Calculated properties

hydrogenated amorphous silicon carbonitride (SiCN:H) with 39% H (modelled as Si36N22C28H54), reaction Si-CH3 + HF → Si-F + CH4 of one molecule with one Si-CH3 bond, at one 1.87 Å bond picked as typical, with the attacked Si bonded to 1 H and 3 C, and the leaving C to 3 H and 1 Si at angles of 105°, 113° and 114° to the bond, before the molecule comes / r2SCAN+rVV10 (remark: the glass is a bond-switching model) / Bader charge of the attacked Si 2.74 e / Bader charge of the leaving C -0.72 e
methylated silica glass (SiCOH) with three Si atoms for every two methyl groups (simulation cell Si27C18O45H54), reaction Si-O + CH3OH → Si-OCH3 + H-O of one molecule with one Si-O bond, at one 1.63 Å bond picked for a low transition state and for a low product, with the attacked Si bonded to 4 O, and the leaving O to 2 Si at an angle of 126° to the bond, with the molecule beside it, before it reacts / r2SCAN+rVV10 (remark: the glass is a bond-switching model) / Bader charge of the attacked Si 3.26 e / Bader charge of the leaving O -1.64 e / Bader charge of the molecule's O -1.17 e / Bader charge of the transferred H 0.61 e
H12Si108 model of a-Si:H with 10% H, reaction Si-Si + NH3 → Si-NH2 + H-Si of one molecule with one Si-Si bond, at one 2.33 Å bond picked as typical, with the attacked Si bonded to 4 Si, and the leaving Si to 4 Si at angles of 98°, 99° and 102° to the bond, in the product / r2SCAN+rVV10 (remark: a learned potential made the glass; other bonds change too) / Bader charge of the attacked Si 0.44 e / Bader charge of the leaving Si 1.38 e / Bader charge of the molecule's N -1.67 e / Bader charge of the transferred H -0.62 e
Si4O5N2 with an amorphous structure, reaction Si-O + HF → Si-F + H-O of one molecule with one Si-O bond, at one 1.59 Å bond picked as typical, with the attacked Si bonded to 4 O, and the leaving O to 2 Si at an angle of 128° to the bond, in the product / r2SCAN+rVV10 (remark: a learned potential made the glass; the attacked bond doesn't fully break) / Bader charge of the attacked Si 3.29 e / Bader charge of the leaving O -1.52 e / Bader charge of the molecule's F -0.85 e / Bader charge of the transferred H 0.68 e
SiO2 with an amorphous structure, reaction Si-O + HF → Si-F + H-O of one molecule with one Si-O bond, at one 1.63 Å bond picked as typical, with the attacked Si bonded to 4 O, and the leaving O to 2 Si at an angle of 126° to the bond, at the transition state / r2SCAN+rVV10 (remark: a learned potential made the glass; the highest of 2 saddles) / Bader charge of the attacked Si 3.27 e / Bader charge of the leaving O -1.56 e / Bader charge of the molecule's F -0.80 e / Bader charge of the transferred H 0.69 e
non-crystalline silicon oxycarbide containing 9 atom % C but no H (simulation cell Si42C10O64), reaction Si-O + HF → Si-F + H-O of one molecule with one Si-O bond, at one 1.63 Å bond picked as typical, with the attacked Si bonded to 4 O, and the leaving O to 2 Si at an angle of 134° to the bond, before the molecule comes / r2SCAN+rVV10 (remark: the glass is a bond-switching model) / Bader charge of the attacked Si 3.26 e / Bader charge of the leaving O -1.63 e
Si2N2O with an amorphous structure, reaction Si-N + H2O → Si-OH + H-N of one molecule with one Si-N bond, at one 1.75 Å bond picked as typical, with the attacked Si bonded to 1 O and 3 N, and the leaving N to 3 Si at angles of 87° and 134° to the bond, before the molecule comes / r2SCAN+rVV10 (remark: a learned potential made the glass) / Bader charge of the attacked Si 3.13 e / Bader charge of the leaving N -2.26 e
borophosphosilicate glass with three B and two P to 14 Si (modelled as Si28B6P4O75), reaction Si-O + H2 → Si-H + H-O of one molecule with one Si-O bond, at one 1.61 Å bond picked for a low transition state, with the attacked Si bonded to 4 O, and the leaving O to 2 Si at an angle of 149° to the bond, in the product / r2SCAN+rVV10 (remark: the glass is a bond-switching model) / Bader charge of the attacked Si 3.11 e / Bader charge of the leaving O -1.51 e / Bader charge of the molecule's attacking H -0.63 e / Bader charge of the transferred H 0.70 e
amorphous hydrogenated silicon carbonitride (a-SiCN:H) containing 21 at.% hydrogen (Si46N32C26H28 model), reaction Si-N + HF → Si-F + H-N of one molecule with one Si-N bond, at one 1.77 Å bond picked for a low transition state, with the attacked Si bonded to 1 H and 3 N, and the leaving N to 3 Si at angles of 113° and 116° to the bond, at the transition state / r2SCAN+rVV10 (remark: the glass is a bond-switching model) / Bader charge of the attacked Si 2.98 e / Bader charge of the leaving N -2.12 e / Bader charge of the molecule's F -0.82 e / Bader charge of the transferred H 0.55 e
F-doped silicon oxide (SiOF) with 7 at.% F (amorphous Si36F8O68 model), reaction Si-F + H2O → Si-OH + HF of one molecule with one Si-F bond, at one 1.59 Å bond picked for a low transition state, with the attacked Si bonded to 1 F and 3 O, and the leaving F to 1 Si, in the product / r2SCAN+rVV10 (remark: the glass is a bond-switching model) / Bader charge of the attacked Si 3.26 e / Bader charge of the molecule's O -1.48 e
Si3N4 with an amorphous structure, reaction Si-N + HCl → Si-Cl + H-N of one molecule with one Si-N bond, at one 1.74 Å bond picked for a low transition state, with the attacked Si bonded to 4 N, and the leaving N to 3 Si at angles of 91° and 124° to the bond, before the molecule comes / r2SCAN+rVV10 (remark: a learned potential made the glass) / Bader charge of the attacked Si 3.08 e / Bader charge of the leaving N -2.32 e
hydrogenated amorphous silicon carbide (SiC:H) with 42% H (modelled as Si40C44H60), reaction Si-C + H2O → Si-OH + H-C of one molecule with one Si-C bond, at one 1.88 Å bond picked as typical, with the attacked Si bonded to 4 C, and the leaving C to 2 H and 2 Si at angles of 107°, 108° and 111° to the bond, before the molecule comes / r2SCAN+rVV10 (remark: the glass is a bond-switching model) / Bader charge of the attacked Si 2.72 e / Bader charge of the leaving C -1.46 e
HfSiO4 with an amorphous structure, reaction Si-O + H2 → Si-H + H-O of one molecule with one Si-O bond, at one 1.6 Å bond picked for a low product, with the attacked Si bonded to 4 O, and the leaving O to 2 Si at an angle of 130° to the bond, at the transition state / r2SCAN+rVV10 (remark: a learned potential made the glass; the attacked bond doesn't fully break) / Bader charge of the attacked Si 3.21 e / Bader charge of the leaving O -1.54 e / Bader charge of the molecule's attacking H -0.49 e / Bader charge of the transferred H 0.42 e
phosphosilicate glass with one P to eight Si (modelled as Si32P4O74), reaction Si-O + H2O → Si-OH + H-O of one molecule with one Si-O bond, at one 1.62 Å bond picked for a low transition state, with the attacked Si bonded to 4 O, and the leaving O to 2 Si at an angle of 132° to the bond, with the molecule beside it, before it reacts / r2SCAN+rVV10 (remark: the glass is a bond-switching model) / Bader charge of the attacked Si 3.27 e / Bader charge of the leaving O -1.63 e / Bader charge of the molecule's O -1.36 e / Bader charge of the transferred H 0.67 e
Si44N62H26 supercell representing amorphous SiN:H with 20 at% H, reaction Si-H + CH3OH → Si-OCH3 + H2 of one molecule with one Si-H bond, at one 1.47 Å bond picked as typical, with the attacked Si bonded to H at 1.47, N at 1.70, N at 1.73 and N at 1.78 Å, and the leaving H to 1 Si, at the transition state / r2SCAN+rVV10 (remark: the glass is a bond-switching model) / Bader charge of the attacked Si 3.07 e / Bader charge of the leaving H -0.54 e / Bader charge of the molecule's O -1.33 e / Bader charge of the transferred H 0.50 e
silicon-rich a-SiN:H ([H] = 13 at.%, cell composition Si52N56H16), reaction Si-H + HF → Si-F + H2 of one molecule with one Si-H bond, at one 1.49 Å bond picked for a low transition state, with the attacked Si bonded to 1 H, 2 N and 1 Si, and the leaving H to 1 Si, in the product / r2SCAN+rVV10 (remark: the glass is a bond-switching model) / Bader charge of the attacked Si 2.35 e / Bader charge of the molecule's F -0.86 e